Calculated properties

[SevenNet-l3i5 (machine-learned potential)] La4Ti2Zn2BiAs3O4 (Fmm2): ΔHf = -1.86 eV per atom
[r2SCAN+SOC] WP2 (Cmc21), Mg substituting for W, 1 in 12 (remark: doubtful: it includes the strain energy of another functional's geometry): substitutional energy = 1.50 eV
[HSE] Sc3Ir2Cu (P4/mmm), neutral scandium vacancy (V_Sc) (8-fold site), 24-atom cell: density of states within about 0.4 eV of the Fermi energy = 0.419 states/eV per atom
[N12] strontium hydride iodide, two-dimensional (2D) nanosheet: valence band maximum below the vacuum level = 6.19 eV
[GGA-PBEsol] ordered PtS0.5Se1.5, neutral platinum-on-selenium antisite defect (Pt_Se) (site 1 of 2) in a sheet, 24-atom cell: calculated maximum gap around the Fermi energy = 1.298 eV, calculated energy gap between occupied and unoccupied states = 1.298 eV
[GGA-PBEsol] Sr3Co2O4Cl2, (101) surface slab, about 8 Å thick, with Fe for the outermost Co: E_vac − EF = 3.98 eV
[r²SCAN] ZrMnRh2 (Fm-3m), (1 1 0) slab, 4.4 Å film: density of states within about 0.2 eV of the Fermi energy = 0.512 states/eV per atom, spin polarization around the Fermi energy = -16.17 %, largest atomic spin magnetic moment = 4.103 μB
[PBEsol+DMFT] B2 ruthenium monoaluminide (Pm-3m), indium at the ruthenium position (In_Ru), 1 in 16: largest lasting magnetic moment of any d shell in the paramagnetic regime = 0.111 μB, max. instantaneous d moment = 1.396 μB